formula & space group & case & method & remark & result \\
\hline
InZr3C2 MAX phase & - & - & PET-OMat-S (machine-learned potential) & - & C44 72.94 GPa; polycrystalline Poisson's ratio ν (Hill average) 0.222; vL (polycrystal) 5.976 km s⁻¹; transverse acoustic velocity vT in polycrystalline form 3.571 km s⁻¹; Debye temperature derived from elastic moduli 460.2 K \\
Zn8S5Se2Te & P3m1 & - & Stillinger-Weber (force field) & without LO-TO splitting & maximum zone-center phonon frequency (no LO-TO splitting) 454 1/cm \\
orthorhombic Ti4CN3 & Cmmm & +1.6% uniaxial strain along [010] & TM & - & near-Fermi-level density of states (DOS, window half-width ≈ 0.2 eV) 0.373 states/eV per atom \\
monoclinic Sc2AlInTe6 & Cm & - & MS1 & doubtful: it includes the strain energy of another functional's geometry & ΔEf -0.8 eV/atom \\
orthorhombic Y2FeC & Immm & - & DFT (PBEsol) & - & near-Fermi-level density of states (DOS, window half-width ≈ 0.2 eV) 0.806 states/eV per atom; Fermi velocity averaged over the Fermi surface 2.938 10⁵ m/s; spin polarization near the Fermi level 6.51 %; maximum spin magnetic moment on a single atom 0.862 Bohr magnetons \\
tetragonal KLiSn4I10 & I422 & - & LAK & - & calculated band-gap energy 1.8 eV \\
BaSrPb2Te4 & P2/m & - & r2SCAN meta-GGA & - & ρ 6.276 g/cm³; mean nearest-neighbor separation 3.321 Å; unit cell dimension a 8.235 Å; unit-cell parameter b 4.752 Å; unit-cell parameter c 8.242 Å; conventional unit-cell parameter β 109.4 deg \\
rhombohedral Sc3VRu4 & R-3m & +1.5% biaxial strain in the (0001) plane, other dimensions held & WC & - & near-Fermi-level density of states (DOS, window half-width ≈ 0.2 eV) 0.622 states/eV per atom \\
rhombohedral Ta2NbMo3 & R-3m & - & PET-MAD-S 1.6 (machine-learned potential) & - & bulk elastic modulus 181 GPa \\
Zr3PdNiCuAl3 & P-6 & - & DFT-LDA & - & near-Fermi-level density of states (DOS, window half-width ≈ 0.2 eV) 0.635 states/eV per atom \\
Mg2PbZnTe4 & Pm & - & DFT (PBEsol) & - & ΔEf -0.5 eV/atom \\
Hg2GeSiAs4 & I-42m & on the lattice of Hg2SnSiAs4 & HSE06 hybrid DFT & - & near-Fermi-level density of states (DOS, window half-width ≈ 0.2 eV) 0.081 states/eV per atom \\
rhombohedral Mg2MoInO6 & R3 & - & DFT-LDA & - & magnetization M 0.1 μ_B/atom \\
tetragonal AgAlZrSe4 & I-4 & - & PET-OMAD-S (machine-learned potential) & without LO-TO splitting & maximum zone-center phonon frequency (no LO-TO splitting) 344 1/cm \\
orthorhombic Cs2PbClI3 & Immm & - & r2SCAN meta-GGA & - & harmonic mean of the directional hole effective masses 0.328 m₀ \\
tetragonal AgScSe2 & P42/m & - & DFT (PBEsol) & - & minimum optical phonon frequency ω_min at the Γ point (imaginary modes negative) 16.77 1/cm; average ε∞ 6.124; zero-frequency electronic refractive index (directional average) 2.475 \\